Calculations on Br2ClHK2Rb2 (P2/m) with MS1 (remark: doubtful: it includes the strain energy of another functional's geometry) yield a ΔH_mix relative to K4HClBr2 (P2/m) and Rb4HClBr2 (P2/m) of 10.14 meV atom⁻¹.